Formula  Space group  System  Theory  Remark  Result
InGaZnO4  P2/m  Li on Zn's site next to N on O's site, with its cations ordered, on the O site with 2 Ga + 2 Zn neighbours at a mean 2.03 Å, net spin 1 μB at charge +1 and 0 μB at charge 0  DD-r2SCAN + one-dimensional multiphonon theory with HSE06 coupling  one charge is never the lowest (negative U); other routes probably dominate; such values missed their lab check badly, and real capture can be far faster  direct MPE electron capture cross section at 300 K (initial charge +1) 1.3e-15 cm²
tetragonal SrTiO₃(001) (SrO termination), clean at the outset, after O→Cl exchange of 7.4 O per nm² with 2 Cl per O removed  -  reaction O(surface) + 2 HCl(g) → 2 Cl(surface) + H2O(g), in-plane supercell area: 1.21 nm2  r2SCAN+rVV10  not checked against measurements; a rebuilt layer, which a real surface needn't reach  ΔEr averaged over coverage from 0 to this value -2.07 eV; mean energy of reaction for raising the coverage from 5.0 per nm² to this value -1.16 eV
reactant complex of the gas-phase ligand exchange Ti(N(CH3)2)3Cp + AlH3 → TiH(N(CH3)2)3 + AlH2Cp  -  spin-zero state  ωB97X-D3(BJ)  -  entropy with respect to the infinitely separated reactants (298 K, 1 bar) -184.4 J/(mol K); N–Al bond length (additional bond between the reactants) 2.01 Å; Mayer bond order for the additional inter-reactant N-Al bond 0.53; Hirshfeld partial charge summed over the first reactant's atoms 0.35 e
diamond (C)  -  defect pair of a substitutional magnesium atom and a substitutional oxygen atom, q = +1, S = 3/2, approximate Cs symmetry  DD-PBE0 on HSE06 geometries  the ground state is unsure  total net spin on carbon atoms 2.77 electrons; total net spin on magnesium atoms 0.13 electrons; total net spin on oxygen atoms 0.10 electrons
amorphous gallium-zinc oxide (5:1 Ga:Zn)  -  O atom (bonded to 3 Ga; to 2 Ga without the defect; 2.58 Å from the defect) at an O vacancy holding two H (charge 0; as two H on metals; the missing O was bonded to 3 Ga; nearest metals Ga at 1.7 Å, Ga at 1.9 Å, Ga at 2.0 Å, Ga at 3.2 Å and Zn at 3.2 Å)  LAK on r2SCAN geometries  such values missed their lab check; a learned potential made the glass; includes a lasting rearrangement of the glass  ¹⁷O QCC (C_Q) 4.59 MHz
SnO₂ (amorphous)  -  one Kr atom, most favorable site in one cell, center to nearest glass atom 2 Å before insertion, shortest contact after insertion 2.74 Å for Kr–O  PBE0-D3(BJ) on r2SCAN+rVV10 geometries  not checked against measurements; a learned potential made the glass; bonds of the glass change  ΔE_sol (free gas → dissolved state, negative if exothermic) 2.09 eV
gaseous IrCp(NCMe)⁻  -  doublet, anion of: (acetonitrile)(cyclopentadienyl)iridium  ωB97X-D3(BJ)  -  q_Hirshfeld(Ir) -0.02 e; Hirshfeld partial charge on the cyclopentadienyl (Cp) ligand -0.48 e; Hirshfeld Nα − Nβ for the Ir atom 0.70; Hirshfeld spin population on the Cp ligand 0.18; Hirshfeld group spin density on acetonitrile (MeCN) 0.12
cubic Y₂O₃  -  defect pair of a germanium-for-yttrium substitution and a silicon-for-yttrium substitution, C1-symmetric defect with net charge 0  PBEsol at r2SCAN's lattice  -  ⟨d(Si–O)⟩ over 4 O neighbors of the defect Si 1.692 Å
V_O near the a-Y₂O₃/a-SiO₂ interface  -  site in the amorphous SiO₂ film, 5.6 Å off interface 1, CN = 2 (Si)  HSE06  one site in one model; includes a wider rearrangement of the stack; an unsure charge correction; this method missed its lab check  spacing of the (q/q−1) and (q+1/q) charge transition levels, U_eff = ε(q/q−1) − ε(q+1/q), at q = +1 -2.04 eV
dissociation of adsorbed CH₃NCH₂ to adsorbed CH₃NCH and H on Sc/Si-terminated ScSi(010) (unit cell with c < a < b)  -  -  optB88-vdW//rev-vdW-DF2  the same calculation in rev-vdW-DF2 missed its lab check  barrier height from the adsorbed reactant to the transition state 0.72 eV; saddle-point energy with respect to the gaseous reactant -1.09 eV
F on O's site in amorphous In-Ga-Zn oxide (In:Ga:Zn = 1:1:2)  -  at an O site originally bonded to Zn at 1.98 Å, In at 2.11 Å, Zn at 2.13 Å, In at 2.21 Å  HSE06  a learned potential made the glass; not checked against measurements; one site in one model  Fermi level, counted upwards from the conduction band minimum, at which the ion takes two electrons and parts into a neutral O vacancy and a distant ion (charge +1) 0.64 eV
diamond cubic Si  Fd-3m  Au on Si's site next to S on Si's site, charge 0, spin 1/2, about Cs symmetry, nucleus: Si with 4 Si at 2.36 to 2.37 Å, 5.91 Å from the atom with the most spin, mean of 2 alike  DD-PBE0 on HSE06 geometries  the isotropic part lacks core polarization  isotropic hyperfine interaction with the ²⁹Si nucleus -31.8 MHz; A_dip(²⁹Si) (A∥ = A_iso + 2A_dip) -4.37 MHz